Simulation summary

r2SCAN+rVV10 run on α-vanadium(V) oxide [Pmmn, orthorhombic], (001) slab finished: IP = 9.02 eV